First-principles data

Sr₂NiSi (P2₁/m, no. 11); r2SCAN; cell volume per atom 27.0 Å³ per atom
GdCr₃(BO₃)₄ (R32, no. 155); r2SCAN; shear modulus 74 GPa; Young's modulus 197 GPa
CsAs2Te4 (P-1), (010) surface; r²SCAN+rVV10; valence band maximum below the vacuum level 4.08 eV
monoclinic AlNbO₄, start: r²SCAN; GW (G0W0 from r²SCAN); calculated band gap 6.00 eV
Mg₂HfO₄ (C2/m, no. 12), temperature: 300, mass of: Hf, mass: 91.2; Boltzmann equation in r²SCAN, with Hf's mass set to 91.2; relative coherence contribution to the lattice thermal conductivity at 300 K (BTE, r2SCAN, one element's mass changed) 2.42 %; relative weight of four-phonon processes in the scattering of heat-conducting phonons at 300 K after changing the mass of one atomic species (r2SCAN Boltzmann transport) 10.5 %; mean free path above which phonons carry half of the heat at 300 K (Boltzmann transport equation, r²SCAN, altered mass for one element) 80.6 nm; a-axis lattice thermal conductivity κ_lat at 300 K with mass substitution on one element (r2SCAN, phonon BTE) 10.12 W m-1 K-1; κL along b at 300 K (r2SCAN, phonon BTE, modified mass for one element) 18.91 W m-1 K-1; κL along c at 300 K (r2SCAN BTE, mass of one atomic species changed) 13.62 W m-1 K-1
Mo₆Fe₁₁C₅ (C2/m, no. 12); r2SCAN; site magnetic moment (max.) 2.93 μ_B; magnetic polarization J 1.34 T; absolute value of the spin polarization at EF 12 %; min(E_non-FM) − EFM 13 meV per magnetic atom
Cu₃AsSe₂S₂ (Pmn2₁, no. 31), temperature: 300; Boltzmann equation in r²SCAN; mode-averaged phonon linewidth normalized by frequency at 300 K with the r2SCAN meta-GGA 3.2 %; ratio of coherence conductivity κc to total lattice thermal conductivity κL at 300 K (BTE with the r2SCAN functional) 3.28 %
Ca₅Ga₆O₁₄ (Cmc2₁, no. 36), (111) slab; r2SCAN; surface energy γ 1.10 J m-2